Simulation summary

Within r2SCAN+rVV10, the etch step *RuO + *Cl → RuOCl(g) (the Ru is an adatom, and takes Cl from the terrace) on Ru(0001) with a terrace Cl coverage of 4.0 nm⁻² (1.01 nm² surface cell) (remark: not checked against measurements; a structure isn't fully relaxed; the open-shell product is less sure) is found to have a reaction energy (to the separated products) of 5.14 eV and a desorption energy of the gaseous product (from its lowest adsorbed form found) of 5.70 eV. Within rev-vdW-DF2, the decomposition of N$_{2}$H$_{4}$* to NH$_{2}$NH* + H* over Mo(110) in the presence of coadsorbed cyclopentadienyl (Cp) at 2.3 nm⁻² (surface cell area 1.75 nm²) (remark: not checked against measurements) is found to have a reaction energy (each species adsorbed separately) of -1.44 eV. Within RPBE//r2SCAN+rVV10, the reaction O-Hf(OMe)3* → O-HfH(OMe)2* + H2C=O (β-hydride elimination; following O-H* + Hf(OMe)4 → O-Hf(OMe)3* + MeOH; the grafted Hf is bonded to one O and one OH of the surface) on hydroxylated α-cristobalite SiO$_{2}$(101) with 4.9 single silanols per nm² (1.63 nm² surface cell) (remark: not checked against measurements) is found to have a reaction energy (to the separated products) of 2.62 eV, a reaction energy (to the adsorbed products, before desorption) of 2.39 eV and a desorption energy of the gaseous product of 0.23 eV.